DFT results

At the GGA-PBEsol level, a neutral oxygen vacancy (next to 2 Fe) in TaFeBa2O6 (space group P4/mmm) (supercell size: 30 atoms, reference: pure elements) (remark: not the ground state) shows a formation enthalpy of 3.62 eV. According to r²SCAN, Mg substituting for Cu in SrLaCuTe3 (space group Cmcm) (1 in 6) has a cell parameter a of 4.450 Å, a lattice parameter b of 14.67 Å, a lattice constant c of 12.01 Å, an avg. dopant–NN distance (4 neighbors) of 2.769 Å and a per-atom volume change ΔV/V0 of 1.077 %. According to HSE, indium on the germanium site in Be2Ge2PAs3 (space group C2) (with 8.33% indium) has a calculated widest gap in the density of states around EF of 1.261 eV and a calculated energy of the lowest unoccupied state relative to the highest occupied state of 0.000 eV. At the LAK level, SnSr2SbP (space group Cm) (remark: doubtful: it includes the strain energy of another functional's geometry) shows an excess enthalpy over a mechanical mixture of Cmc21 Sr2SnSb2 and Cmc21 Sr2SnP2 of 32.48 meV atom⁻¹. According to r²SCAN+D3(BJ)+SOC, the (110) surface of CuY2Mg2 (space group Ibam) (11.5-Å-thick slab) (remark: doubtful: it includes the strain energy of another functional's geometry) has a surface energy of 1.13 J m-2. According to r²SCAN+SOC, a neutral tellurium vacancy (site 1 of 2) in Sc6Te3SeS2 (space group C2/m) (36-atom simulation cell) has a mean density of states in a window of roughly ±0.4 eV centred on EF of 0.512 states/eV per atom. According to r²SCAN, the (100) surface of AlAg3La (space group I4mm) (6.4-Å-thick slab) has an E_vac − EF of 3.43 eV. According to MS0, ZnSc3O (space group Pm-3m) has a mean density of states in a window of roughly ±0.4 eV centred on EF of 0.449 states/eV per atom. At the r²SCAN level, zinc on the nickel site in L12 Ni3Pt (space group Pm-3m) (1-in-24 replacement) shows a cell parameter a of 3.630 Å, an avg. dopant–NN distance (12 neighbors) of 2.592 Å and a per-atom volume change ΔV/V0 of 0.585 %. At the GGA-PBEsol level, YScTa2Ir4Sb3P (space group Pm) shows an E_f of -0.73 eV per atom. According to vdW-DF2, the (11-20) surface of Al4CuNi2 (space group R3m) (4.1-Å-thick slab) has an E_vac − EF of 4.55 eV. At the MACE-MPA-0 (machine-learned potential) level, the (010) surface of NiPd2Te2 (space group Ibam) (11.3-Å-thick slab) shows a surface energy of 0.18 J m-2. According to HSE, chlorine on the selenium site (next to 2 Pt and 1 Ta) in a sheet of PtTaS2Se2 (with 12.5% chlorine) has a mean density of states in a window of roughly ±0.4 eV centred on EF of 0.131 states/eV per atom. According to LDA, a 2D form of V2Sn2PtSe10 (space group Cm) (2-layer) (remark: not the ground state) has a mean density of states in a window of roughly ±0.2 eV centred on EF of 0.546 states/eV per atom, an electron spin polarization in an energy window around EF of 58.75 % and a maximum site-projected spin moment of 0.937 μB. At the GGA-PBEsol level, a neutral copper antisite on the calcium site (15-fold site) in Ga3Cu8Ca3 (space group P-1) (28-atom simulation cell) shows an average outward breathing displacement of the defect's nearest neighbours of -0.132 Å and a largest displacement magnitude among host-lattice atoms of 0.908 Å. At the PET-OMat-S (machine-learned potential) level, a neutral carbon vacancy (4-fold site) in ZrSiC2 (space group P3m1) (supercell size: 36 atoms, reference: pure elements) shows a formation enthalpy of 0.11 eV. At the vdW-DF3-opt1 level, the (100) surface of AlAu2La2 (space group P4/mbm) (11.8-Å-thick slab) shows an E_vac − EF of 2.92 eV. At the GGA-PBEsol level, a neutral Sc vacancy (7-fold site) in Sc2SiS (space group Cmcm) (32-atom cell, from the pure elements) shows a formation enthalpy of 2.94 eV. At the PET-MAD-S 1.6 (machine-learned potential) level, SnTi2N (space group R3m) shows an E_f of -1.20 eV per atom. At the vdW-DF-cx level, H substituting for O in Zr3O (space group R-3c) (1 in 8) shows a mean density of states in a window of roughly ±0.4 eV centred on EF of 0.664 states/eV per atom. According to GGA-PBEsol, VNbC (space group Pnma) has a cell volume per atom of 12.3 A^3/atom. According to r²SCAN, thallium on the indium site (site 2 of 2) in In2Rb4S5 (space group P-1) (1-in-8 replacement) has a calculated widest gap in the density of states around EF of 2.303 eV and a calculated energy of the lowest unoccupied state relative to the highest occupied state of 2.303 eV. At the r²SCAN0 level, Sc4MgCaO8 (space group R3m) shows a calculated widest gap in the density of states around EF of 6.832 eV and a calculated energy of the lowest unoccupied state relative to the highest occupied state of 6.832 eV. According to GGA-PBEsol, Li2RbF3 (space group I4/mmm) has a calculated energy band gap of 7.10 eV.